Calculated properties

compound  symmetry  case  theory  remark  result
a 4-atom Bi cluster on β-Si3N4(10-10) with 4.5 NH2 and 4.5 NH per nm²  -  lowest form found, unreacted with the surface  rev-vdW-DF2  the same calculation in r2SCAN+rVV10 missed its lab check  energy released per atom when isolated adatoms aggregate into the cluster (positive if exothermic) 2.08 eV; adatom detachment energy (one atom, final state an isolated adatom) 3.06 eV; E$_{b}$/n relative to isolated gas-phase atoms (positive = bound) 2.42 eV; E_2 + E_2 − E$_{N}$ (adsorbed clusters, N the total number of atoms) 2.32 eV
the reaction cyclo[CH2CH2CH2CH2CH2]* → cyclo[CH2CH2CH2CH2CH]* + H* on Ir(100)  -  -  optB88-vdW//rev-vdW-DF2  the same calculation in rev-vdW-DF2 missed its lab check  forward activation barrier from the adsorbed reactant 0.47 eV; transition-state level on the energy profile, with the gas-phase reactant as zero -0.28 eV
clean Mo(110) surface  -  band of the antisymmetric stretch of H bonded to Mo and Si (mixed with the symmetric stretch of H bonded to Mo and Si; one mode per cell) at the reacting site after the step SiH2Cl* → SiH2* + Cl* (earlier: SiH2Cl2 dissociates at its bond to Cl), in-plane cell area of 1.1 nm²  rev-vdW-DF2  not checked against measurements; the product may have lower forms  IR intensity per cell from the dynamic dipole normal to the surface 0.6 km/mol
C-doped InSb (F-43m, 4.5×10²⁰ cm⁻³, 3.12% of Sb sites substituted)  -  periodically repeated neutral impurity, at the pure host's r2SCAN+rVV10 lattice constants, SOC not included  DFT (r2SCAN)  not checked against measurements  E$_{VBM}$ − E$_{F}$ (pristine host, rigid bands, equal hole concentration) 0.200 eV; DOS(E$_{F}$) of the pristine host under equivalent rigid-band hole doping 3.6e+21 per eV per cm³
c-In$_{2}$O$_{3}$  -  $\mathrm{Cd_{In}}$ center, charge 0, spin 1/2, on the In site with 6 O at a mean 2.19 Å, about C2 symmetry, nucleus: In with 6 O at 2.14 to 2.23 Å, 4.33 Å from the atom with the most spin, mean of 2 alike  hybrid DFT (HSE06)  the isotropic part lacks core polarization  ¹¹⁵In isotropic hyperfine constant -32.4 MHz; axial component of the ¹¹⁵In hyperfine tensor, (A∥ − a$_{iso}$)/2 -0.63 MHz
uncharged 180° domain wall in an SnS-type monolayer of Ge2SSe (Ge and S above, Ge and Se below)  -  walls begun at an upper-metal row, 10 cells per period with two walls  DFT-PBEsol  not checked against measurements; the wall may be at a saddle, and functionals differ widely  DW energy E$_{DW}$ (negative if the striped state is preferred) 49.02 meV/Å; width of the domain wall from the steepest gradient between rows 8.8 Å; peak polar displacement between the walls normalised to that of the uniformly polarised layer 0.97
the reaction Si2Cl6* → 2 SiCl3* on Si-terminated tetragonal MoSi2(112) precovered with 6.5 Cl per nm²  -  1.24 nm² cell  harmonic transition-state theory on r2SCAN+rVV10//rev-vdW-DF2  the same calculation in rev-vdW-DF2 missed its lab check on clean surfaces' barriers; the surface itself rearranges; the layer rearranges into a higher form than its reference, and a lower one may exist; may include a further rebuilding of the surface; a lower path, on which other bonds change too, may exist; may be too fast, as any rise to the separated fragments isn't counted  log10 k$_{f}$(200 °C) in s⁻¹ -29.5; log10 k$_{f}$(300 °C) in s⁻¹ -22.4; log10 k$_{f}$(400 °C) in s⁻¹ -17.4; common logarithm of the reaction probability per surface collision from the gas phase at 300 °C, layer blocking not included -35.1
Zn-Te bond oxidation in an aqueous medium with H$_{2}$O$_{2}$ as the oxidizing agent (ZnTe represented by a Zn(OH)(H$_{2}$O)$_{2}$-TeH cluster)  -  3 additional H2O treated explicitly, etchant at 1 mol dm⁻³, oxidation in one elementary step as an alternative to the lowest route found  LC-ωPBE-D3(BJ)/SMD//B3LYP-D4  this method missed its lab check; the metal has fewer neighbors than in many solids, so may react far more easily than its film; the metal may hold too few waters; ωB97M-V's barriers on metals are below measured ones  effective activation Gibbs energy at 25 °C (maximum rise above the lowest preceding minimum, reactants included) 129.2 kJ mol⁻¹
amorphous SiO$_{2}$ with one OH group per six Si atoms (Si$_{36}$O$_{75}$H$_{6}$ model)  -  reaction Si-O + HBr → Si-Br + H-O of one molecule with one Si-O bond, one site chosen for a low-lying TS, d(Si–O) = 1.64 Å, ∠Si–O–Si = 125°, 4 O on the attacked Si, 2 Si on the leaving O  r2SCAN+rVV10  the glass is a bond-switching model; the highest of 2 saddles; a higher saddle may lie on the way  computed E$_{g}$ (Γ point, TS) 5.09 eV
1L-PbSe in the SnS-type phase  -  relaxed from a polar initial structure  r2SCAN+rVV10  not checked against measurements; it has no polar well  VBM vs. top-side vacuum level at fractional position 0.83 along Γ–X, counted from Γ -4.603 eV; CBM at 0.89 of Γ→Y vs. vacuum (top surface) -2.947 eV
gas-phase ion-pair formation e⁻ + TeMePh → TePh⁻ + CH3⁺ + e⁻  -  -  r2SCAN-D4//ωB97X-D3(BJ)  not checked against measurements  minimum energy thermochemically required for the reaction at 0 K 10.07 eV
MgO  -  $\mathrm{Tc_{Mg}}$ center, charge 0, spin 1/2, about D4h symmetry, nucleus: Tc with 6 O at 2.15 to 2.21 Å, part of the defect and with the most spin  r2SCAN on HSE06 geometries  not checked against measurements  quadrupole coupling constant C$_{Q}$ of ⁹⁹Tc 44.5 MHz
gaseous YOF  -  name: fluorooxoyttrium  binary-encounter-Bethe (BEB) theory on Hartree-Fock orbitals with an ωB97M-V threshold  not checked against measurements  k$_{iz}$ (Maxwellian, T$_{e}$ = 2 eV) 2.9e-16 m³/s; k$_{iz}$ (Maxwellian, T$_{e}$ = 3 eV) 2e-15 m³/s; k$_{iz}$ (Maxwellian, T$_{e}$ = 5 eV) 1.1e-14 m³/s; k$_{iz}$ (Maxwellian, T$_{e}$ = 10 eV) 5.3e-14 m³/s
amorphous In-Ga-O with In:Ga = 2:1  -  O atom (bonded to 4 In; 3.73 Å from the defect) at interstitial H (charge -1; as a hydroxyl; nearest metals In at 2.4 Å, In at 2.5 Å, In at 2.5 Å, In at 2.6 Å and Ga at 3.0 Å)  HSE06 on r2SCAN geometries  such values missed their lab check; a learned potential made the glass; metals trap two of the electrons, and in HSE06 such forms are almost never as stable as charge +1; includes a lasting rearrangement of the glass; the sign means little, as η is near 1  ¹⁷O C_Q -1.41 MHz
4H-CSi  P6$_{3}$mc  ($\mathrm{B_{C}}$ + $\mathrm{Mg_{Si}}$) complex, on the quasi-cubic site of C and the quasi-cubic site of Si, net spin 1 μB at charge +2 and 2 μB at charge +1  hybrid DFT (HSE06)  it has rearranged away from the named sites; one charge is never the lowest (negative U); the same atoms are lower as another defect; such barriers missed their lab check, and real ones can be far lower  activation barrier for capture of an electron at charge +2, Marcus model 0.74 eV; Marcus barrier for valence-band hole capture by the +1 charge state 0.61 eV
the aqueous cleavage of the Si-O bond of SiF3-OAl(OH)2(H2O) (a cluster model of a silicate of Al) by OH⁻  -  3 further explicit waters, etchant at 1 mol/L, associative path  PBE0-D3(BJ)/SMD//B3LYP-D4  this method missed its lab check; includes the metal's uptake of water; the metal may hold too few waters; forms with a further bridge, which can be much lower, were left out  G(INT3, adduct) − G(separated reactants) at 25 °C -65.5 kJ mol⁻¹; G(product complex) − G(separated reactants) at 25 °C -60.5 kJ mol⁻¹
a-InGaZnO$_{4}$ (6.9 OH/nm²)  -  surface Ga atom (bonded to 3 O, and to N of the adsorbate; 1.1 Å below the adsorbate-free surface's top heavy atom) beside intact adsorbed SiH2(NHtBu)2, surface coverage 0.43 nm⁻²  r2SCAN+rVV10  one small patch, and a learned potential made the glass; the surface is metastable, as it has a lower form; a bond of the surface opens  length of the shortest gallium–oxygen bond 1.83 Å; max. Ga-O bond distance 1.88 Å; Ga–N(ads) bond length 1.98 Å
Al$_{3}$O$_{3}$N (amorphous)  -  one N2 molecule, at one cell's bottleneck, in a ring of 6 Al and 6 O atoms, centred 0.77 Å from the nearest atom of the undisturbed glass, closest contact N to Al 1.92 Å  r2SCAN+rVV10  not checked against measurements; a learned potential made the glass; bonds of the glass change; for the intact gas, which may also react with the glass; a lower path may be missing  gas permeation barrier, taken as the maximum insertion energy along the easiest path through the glass with respect to the free gas 4.84 eV; activation energy for diffusion, from the most stable site to the top of the easiest path through the glass 3.78 eV; ΔE$_{ZPE}$ for the barrier to permeation 0.07 eV
O3 adsorbed on bare tetragonal SrTiO3(001), SrO-ended  -  coverage 0.83 per nm², intact  RPBE-D3//r2SCAN+rVV10  the real surface's reconstruction is left out; at best metastable, as a reacted form is lower in r2SCAN+rVV10  E$_{ads}$ (negative for stable adsorption) -1.20 eV
gas-phase dissociative ionization e⁻ + TeMe(NiPr2) → TeMe⁺ + NiPr2 + 2 e⁻  -  -  ωB97M-V//ωB97X-D3(BJ)  not checked against measurements  minimum energy thermochemically required for the reaction at 0 K 10.03 eV
Mo substituting for Ni at the Σ5 (310)[001] symmetric tilt grain boundary in CsCl-type NiAl  -  substituting for Ni 2.0 Å from the boundary plane, one solute atom per 0.78 nm²  DFT (r2SCAN)  not checked against measurements  segregation energy relative to a substitutional site in bulk NiAl (negative = favorable segregation) -0.40 eV
PH$_{3}$ adsorption on Si(100)-2×1 with a single Br on each atom of every dimer  -  molecular adsorption, coverage 0.85 nm⁻²  HSE06-D3//r2SCAN+rVV10  not checked against measurements  E$_{ads}$ (negative for stable adsorption) -0.21 eV
bare Pt(111)  -  Ge atom (in GeH3; bonded to 3 H, and to Pt of the surface) of the adsorbed product of the step GeH4 → GeH3* + H*, coverage 0.94 per nm²  PBEsol ΔSCF on r2SCAN+rVV10 geometries  not checked against measurements; the program warned about the relaxation's electronic state; a 3p hole stands in for the 3d one; the product may have lower forms  XPS chemical shift of Ge 3d5/2 vs. Ge bonded to 4 H in GeH$_{4}$(g) (adsorbate-free surface work function added) -2.17 eV
gaseous ZnMe(vinyl)  -  name: methyl(vinyl)zinc  G0W0@ωB97X-D3(BJ)//ωB97X-D3(BJ)  not checked against measurements  ionisation energy of occupied level 8, counted from the highest, degenerate levels grouped 16.8 eV; ionisation energy of occupied level 9, counted from the highest, degenerate levels grouped 18.7 eV; ionisation energy of occupied level 10, counted from the highest, degenerate levels grouped 21.8 eV; ionisation energy of occupied level 11, counted from the highest, degenerate levels grouped 23.8 eV